lone Ti adatom at a square-microfaceted A step on Re(0001) / transition-state theory on PBEsol with r2SCAN+rVV10's prefactor (remark: the same calculation in r2SCAN+rVV10 missed its lab check on barriers) / rate per path of hopping along the step's foot (25 °C): 3.3e+06 s⁻¹ / rate per path of hopping along the step's foot (100 °C): 5.8e+07 s⁻¹ / rate per path of hopping along the step's foot (250 °C): 1.5e+09 s⁻¹ / rate per path of hopping along the step's foot (400 °C): 9.4e+09 s⁻¹
one adsorbed indium atom at a step with a triangular microfacet (B type) on the (111) surface of iridium / transition-state theory on PBEsol with r2SCAN+rVV10's prefactor (remark: the same calculation in r2SCAN+rVV10 missed its lab check on barriers) / rate per path of hopping along the step's foot (25 °C): 5.1e+06 s⁻¹ / rate per path of hopping along the step's foot (100 °C): 6.5e+07 s⁻¹ / rate per path of hopping along the step's foot (250 °C): 1.2e+09 s⁻¹ / rate per path of hopping along the step's foot (400 °C): 6e+09 s⁻¹
lone Pt adatom at a square-microfaceted A step on Ru(0001) / transition-state theory on PBEsol (remark: the same calculation in r2SCAN+rVV10 missed its lab check on barriers) / rate per path of hopping along the step's foot (25 °C): 0.033 s⁻¹ / rate per path of hopping along the step's foot (100 °C): 22 s⁻¹ / rate per path of hopping along the step's foot (250 °C): 36000 s⁻¹ / rate per path of hopping along the step's foot (400 °C): 2.2e+06 s⁻¹
one adsorbed zirconium atom at a step with a triangular microfacet (B type) on the (111) surface of rhodium / transition-state theory on r2SCAN+rVV10 with PBEsol's prefactor (remark: this method missed its lab check on barriers; the slab's magnetism may be an artefact) / rate per path of hopping along the step's foot (25 °C): 4.9e+06 s⁻¹ / rate per path of hopping along the step's foot (100 °C): 6.2e+07 s⁻¹ / rate per path of hopping along the step's foot (250 °C): 1.1e+09 s⁻¹ / rate per path of hopping along the step's foot (400 °C): 5.4e+09 s⁻¹
a single In adatom at an A step (with a square microfacet) of Zn(0001) / transition-state theory on RPBE with r2SCAN+rVV10's prefactor (remark: the same calculation in r2SCAN+rVV10 missed its lab check on barriers; only a scale, as the barrier is under 3 kT) / rate per path of hopping along the step's foot (25 °C): 1.5e+11 s⁻¹ / rate per path of hopping along the step's foot (100 °C): 2.3e+11 s⁻¹ / rate per path of hopping along the step's foot (250 °C): 3.7e+11 s⁻¹ / rate per path of hopping along the step's foot (400 °C): 4.9e+11 s⁻¹
lone Hf adatom at a square-microfaceted A step on Cu(111) / transition-state theory on RPBE with r2SCAN+rVV10's prefactor (remark: the same calculation in r2SCAN+rVV10 missed its lab check on barriers; the adatom is metastable, as it's lower once it enters or rearranges the surface) / rate per path of hopping along the step's foot (25 °C): 7.9e+07 s⁻¹ / rate per path of hopping along the step's foot (100 °C): 6e+08 s⁻¹ / rate per path of hopping along the step's foot (250 °C): 6e+09 s⁻¹ / rate per path of hopping along the step's foot (400 °C): 2.2e+10 s⁻¹
one adsorbed titanium atom at a step with a triangular microfacet (B type) on the (0001) surface of osmium / transition-state theory on PBEsol with r2SCAN+rVV10's prefactor (remark: the same calculation in r2SCAN+rVV10 missed its lab check on barriers) / rate per path of hopping along the step's foot (25 °C): 4.3e+06 s⁻¹ / rate per path of hopping along the step's foot (100 °C): 6.2e+07 s⁻¹ / rate per path of hopping along the step's foot (250 °C): 1.3e+09 s⁻¹ / rate per path of hopping along the step's foot (400 °C): 7.2e+09 s⁻¹